silicon(IV) selenide [C2221] / HISS / computed band gap: 3.01 eV [experimental value: SiSe2 (phase not stated): band gap = 2.4 eV]